## Ir2LaZr2 in I4/mmm, La_Zr^0 center, 25-atom cell
DFT-PBEsol results
near-Fermi-level density of states (DOS, window half-width ≈ 0.4 eV): 0.753 states/eV per atom

## Sb2SeY3 in P-3m1, S_Se center, 1 in 4
r2SCAN+SOC results
near-Fermi-level density of states (DOS, window half-width ≈ 0.4 eV): 0.293 states/eV per atom

## Ti2VSi6 in C222
TASK results
near-Fermi-level density of states (DOS, window half-width ≈ 0.2 eV): 0.299 states/eV per atom

## GeSi11 in P31m, Ge_Si^0 center (site 2 of 5), 36-atom cell, Ge-rich
DFT-HSE06 results
remark: doubtful: it includes the strain energy of another functional's geometry
defect formation enthalpy ΔHf: 0.07 eV